formula; symmetry; case; method; remark; E_f [eV]
ilmenite-type ZnSiO3; R-3; neutral Zn-on-Si antisite, 40-atom cell, from the pure elements; MACE-MPA-0 (machine-learned potential); -; 6.28
NbO; Pm-3m; neutral Nb vacancy, 24-atom cell, O-rich; r2SCAN; -; -2.56
L10 PtPd; -; neutral platinum-on-palladium antisite (Pt_Pd), -0.75% biaxial (001) strain, 32-atom supercell, Pt-rich conditions; PET-OMAD-S (machine-learned potential); -; -0.08
defect chalcopyrite zinc aluminum selenide; -; neutral vacancy on the aluminum sublattice (V_Al) (site 1 of 2), supercell size: 35 atoms, reference: pure elements; LDA; doubtful: it includes the strain energy of another functional's geometry; 4.15
Pt₃ZnO₆; Cmmm; neutral vacancy on the platinum sublattice (V_Pt) (4-fold site), supercell size: 30 atoms, reference: pure elements; SevenNet-l3i5 (machine-learned potential); -; 2.21
Al₅PAs₂Sb₂; Cm; neutral antimony-on-aluminum antisite (Sb_Al) (next to 3 As and 1 Sb), supercell size: 30 atoms, reference: pure elements; PBE; -; 2.20
palladium silicide; P31m; neutral palladium-on-silicon antisite (Pd_Si) (site 2 of 2), supercell of 27 atoms, under palladium-rich conditions; r2SCAN+rVV10; doubtful: it includes the strain energy of another functional's geometry; 2.18
Cs4TiGeCl12; R-3m; neutral O interstitial, 36-atom cell, from the pure elements; PBE; -; 0.35
aluminum phosphide; Imm2; neutral copper interstitial (Cuᵢ), +0.8% biaxial (110) strain, 32-atom supercell, Al-rich conditions; PBE+D3; doubtful: it includes the strain energy of another functional's geometry; 2.17
ZrPtSi; Pnma; neutral interstitial zirconium (Zrᵢ), supercell size: 24 atoms, reference: pure elements; PET-OMAD-S (machine-learned potential); -; 7.70
marcasite-type ruthenium diantimonide; -; neutral vacancy on the antimony sublattice (V_Sb), supercell of 24 atoms, under antimony-rich conditions; PBE; doubtful: it includes the strain energy of another functional's geometry; 3.03
Bi₂Pd; I4/mmm; neutral bismuth-on-palladium antisite (Bi_Pd), supercell of 27 atoms, under palladium-rich conditions; PET-OMat-S (machine-learned potential); doubtful: it includes the strain energy of another functional's geometry; 2.93
zircon-type yttrium orthovanadate; -; neutral hydrogen interstitial (Hᵢ), supercell size: 36 atoms, reference: pure elements; PBEsol; -; 0.81
ordered AlP₀.₅As₀.₅; Pmn2₁; neutral vacancy on the aluminum sublattice (V_Al) (next to 3 As and 1 P), supercell size: 32 atoms, reference: pure elements; PBEsol; -; 4.40
GaTa₄Se₈; F4̄3m; neutral vacancy on the selenium sublattice (V_Se) (4-fold site), supercell size: 26 atoms, reference: pure elements; LAK; doubtful: it includes the strain energy of another functional's geometry; 2.56
Cd₃ZnS₂Te₂; Cmm2; neutral cadmium-on-tellurium antisite (Cd_Te), supercell size: 32 atoms, reference: pure elements; r2SCAN; -; 2.19